{"compound": "WS₃", "space_group": "Pm3̄m", "system": "(111) in-plane biaxial strain of -2.4%", "method": "optB88-vdW", "remark": "without LO-TO splitting", "top zone-centre optical mode [cm-1]": 396}